{"formula": "Zn", "sg": "I4/mmm, No. 139", "xc": "r²SCAN+rVV10", "net magnetic moment [μB per atom]": 0.00}
{"formula": "V3AsSe3", "sg": "Cm, No. 8", "xc": "r²SCAN+rVV10", "net magnetic moment [μB per atom]": 0.00}
{"formula": "BaIrTe3", "sg": "C2/c, No. 15", "xc": "r2SCAN meta-GGA", "net magnetic moment [μB per atom]": 0.00}
{"formula": "YGa3O6", "sg": "I41/acd, No. 142", "xc": "r2SCAN meta-GGA", "net magnetic moment [μB per atom]": 0.00}